Computed values

crystal	symmetry	functional	result
chalcopyrite-type CuPN2	-	r2SCAN	ΔHf -0.23 eV per atom
Na2Gd3VW4O20	I-4	r2SCAN	volume per atom 12.8 Å^3/atom
Re2SeS3	Imm2	vdW-DF-cx	magnetization M 0.00 μ_B/atom
Mg2CoH6	P63mc	r2SCAN	ΔHf -0.21 eV per atom